First-principles data

PBEsol predicts that ScTaO4 (I-4m2) (-0.75% uniaxial strain along [001]) has a calculated bandgap of 2.65 eV.
rev-vdW-DF2 gives Ti3TeSe5 (P31m) (remark: without LO-TO splitting) a top zone-centre optical mode of 286 1/cm.
AK13 predicts that CsGaF4 (P4/mmm) has an average high-frequency dielectric constant of 2.097, a directionally averaged long-wavelength refractive index of 1.448 and a refractive index difference n_e − n_o of -0.013.
rVV10 predicts that TaCu3 (Pm-3m) (lattice fixed to that of VCu3) has a lowest ω_opt(Γ) (< 0 if imaginary) of 123.3 1/cm.
vdW-DF-C09 gives ScAu2Si2 (I4/mmm) a density of states N(E) averaged over approximately E_F ± 0.2 eV of 0.272 states/eV per atom.
HSE06 predicts that NaRhTe2 (R-3m) has a formation enthalpy of -0.76 eV/atom.
r²SCAN+SOC predicts that Ti4IrAg (P4/mmm) has a density of states N(E) averaged over approximately E_F ± 0.2 eV of 0.489 states/eV per atom.
HISS predicts that WMo2 (P-1) has a density of states N(E) averaged over approximately E_F ± 0.2 eV of 0.337 states/eV per atom.